Q: What does HSE06 give for BiCsN (C2/m, no. 12) (biaxially strained by +1% in the (010) plane) (remark: doubtful: it relaxed to a cell whose proportions differ from the given one's by over 8%)?
A: The volume is 42.5 Å³ per atom.